DFT results

## CaCl2 in Fm-3m, +1% biaxial strain in the (001) plane
DFT-PBEsol results
remark: without LO-TO splitting
highest zone-center phonon: 197 cm⁻¹